Computed values

We ran DFT-HSE06 on Ti6AgGe (P-6m2) (remark: doubtful: it includes the strain energy of another functional's geometry) and found that its formation enthalpy is -0.14 eV atom⁻¹.
When Cu2InAlS4 (I-42m) is calculated with DFT-PBEsol, the formation enthalpy is -0.68 eV atom⁻¹.
We ran PET-OMAD-S (machine-learned potential) on PtPdIn (C2/m) and found that its formation enthalpy is -0.47 eV atom⁻¹.
When Cu3Ga3SiSe8 (P-4) is calculated with PET-OMAD-S (machine-learned potential), the formation enthalpy is -0.45 eV atom⁻¹.